According to GGA-PBE, In2GeSiO7 in No. 8 ((001)-plane biaxial strain: +3.6%) has a computed smallest direct gap of 1.897 eV.